DFT results

Compound; Space group; System; Functional; Remark; Vertical transition energy for radiative electron capture, initial charge state +2 [eV]; Vertical photoionisation energy for electron release from charge state +1 [eV]
monoclinic HfO2; P2_1/c, #14; B_i, spin-polarized, total moment 1 μB at charge state +2 and 0 μB at charge state +1, not the lowest-energy structure but a metastable one at charge state +2; HSE; "one charge is never the lowest (negative U); such energies were too low in their lab check"; 1.31; 4.15